Crystal  Space group  Case  Method  Result
HfMo2Si2C5  P3m1  -  PET-OMAD-S (machine-learned potential)  lowest optical phonon at the zone centre (negative if imaginary) 65.40 cm⁻¹
Ga3In2As3Sb2  R3m  +0.75% uniaxial deformation along [0001]  PBEsol  energy relative to the unstrained cell 0.431 meV/atom; uniaxial stress, positive in tension 0.737 GPa
BiAsSe  Pnma  -  PBEsol  volume 25.1 Å³ per atom
Sc2S  P63mc  -  SevenNet-l3i5 (machine-learned potential)  energy of formation -1.20 eV per atom